Within optB86b-vdW, neutral Ge_Al (site 1 of 3) in Al5Ge in Cmmm (36 atoms per supercell) is found to have a mean density of states in a window of roughly ±0.4 eV centred on EF of 0.399 states/eV per atom.
Within DFT-PBEsol, the (001) surface of La5PSe4 in I4/mmm (15.0 Å film) is found to have a mean density of states in a window of roughly ±0.2 eV centred on EF of 0.499 states/eV per atom.
PdNb2Se3S3 in Cm was studied in r2SCAN-L (remark: doubtful: it includes the strain energy of another functional's geometry), where its formation energy equals -0.86 eV atom⁻¹.
Within r2SCAN+D4, a sheet of LaH2Cl in R-3m (3 layers) is found to have an electron affinity of 3.85 eV.
a (10-11)-oriented NiSnO3 surface in R-3 (slab thickness = 8.6 Å) was studied in WC, where its maximum local spin moment equals 1.556 Bohr magnetons.
YZn2Sn2 in Cmcm was studied in DFT (LDA) (remark: doubtful), where its mean density of states in a window of roughly ±0.2 eV centred on EF equals 0.238 states/eV per atom.
Measurements on In2O3 (R-3c) find an optical gap of 3.7 eV (corundum (α)). rhombohedral In2O3 was studied in hybrid DFT (HSE06), where its calculated energy gap equals 2.70 eV.
Sr_Rb in alpha-RbN3 (1 of 8 replaced) was studied in hybrid DFT (HSE06) (remark: doubtful), where its net μ_spin per cell equals 0.250 Bohr magnetons and its maximum local spin moment equals 0.009 Bohr magnetons.
Within DFT (r2SCAN), neutral Rh_Ni in MgRh4NiIn2 in P4/mmm (32-atom cell, chemical potentials of the pure elements) is found to have a ΔEf of 0.45 eV.
Within r2SCAN+D3(BJ)-ATM, La2Zr2O5Te2 in I4/mmm is found to have an average electron effective mass of 0.80 m₀.
a (100)-oriented ordered Cd0.2Hg0.4Zn0.4Se surface in Imm2 (slab thickness = 8.3 Å) was studied in PET-OMAD-S (machine-learned potential), where its γ_surf equals 0.27 J/m².
a (10-10)-oriented Cu11Al surface in P-62m (slab thickness = 11.4 Å) was studied in SevenNet-0 (machine-learned potential), where its γ_surf equals 1.51 J/m².
Within hybrid DFT (HSE06), neutral Vac_Rb (8-fold site) in Rb2AsP2 in Fmmm (50 atoms per supercell) is found to have a calculated largest eigenvalue gap in the neighborhood of the Fermi level of 1.083 eV and a maximum local spin moment of 0.046 Bohr magnetons.
A free-standing 2D crystal of HfTaS3Se in Pm (layer count 1) was studied in DFT (r2SCAN) (remark: doubtful), where its mean density of states in a window of roughly ±0.2 eV centred on EF equals 0.375 states/eV per atom.
Within MACE-MPA-0 (machine-learned potential), Y7Co2Te2 in Imm2 is found to have a shear modulus (VRH average) of 28.02 GPa, a VRH Young's modulus of 72.80 GPa, a Voigt-Reuss-Hill Poisson ratio ν_VRH of 0.299, a longitudinal wave velocity of the polycrystalline aggregate of 4.140 km s⁻¹, a transverse sound velocity vt of the polycrystalline aggregate of 2.217 km s⁻¹ and a Debye temperature ΘD from the average sound velocity of 247.7 K.
Within DFT-PBEsol, the (010) surface of ZrTaC2 in Pmmn (4.6 Å film) is found to have a WF of 3.20 eV.
Within DFT (r2SCAN), a (11-20)-oriented PtCu4Ga surface in P-3m1 (slab thickness = 6.2 Å) is found to have a γ_surf of 1.40 J/m².
P_As in Sr2Ru2As2N in C2/m (1 of 8 replaced) was studied in hybrid DFT (HSE06), where its mean density of states in a window of roughly ±0.4 eV centred on EF equals 0.382 states/eV per atom.
A neutral Au vacancy in PtAuBi6 in C2/m (32-atom cell, from the pure elements) was studied in DFT-PBEsol, where its ΔEf equals 0.45 eV.
When Zr3GeO8 (I-42m) is measured, a = 5.005, c = 10.55 Å (neutron diffraction). Zr3GeO8 in I-42m was studied in DFT-PBEsol, where its a-axis lattice constant equals 5.000 Å and its c-axis length equals 10.43 Å.
a (100)-oriented ordered In0.5Al0.5As0.5Sb0.5 surface in Pmn21 (slab thickness = 6.5 Å) was studied in DFT (r2SCAN), where its VBM depth below vacuum equals 5.38 eV.
Within DFT (r2SCAN), a neutral Nb-on-Al antisite in TiNbCo5Al in P4/mmm (32-atom cell) is found to have an average outward movement of the atoms coordinating the defect site of 0.062 Å and a maximum host-atom displacement of 0.071 Å.
Within SevenNet-0 (machine-learned potential), LaLuCu2O6 in R32 is found to have a frequency of the highest optical mode at Γ in the computed cell of 528.0 cm⁻¹.
Within WC, a (110)-oriented Ti2WRu surface in P4/mmm (slab thickness = 10.9 Å) is found to have a mean density of states in a window of roughly ±0.2 eV centred on EF of 1.140 states/eV per atom.